According to r²SCAN, La2Ag3Ga5 [#72] has a V/N of 21 Å^3/atom.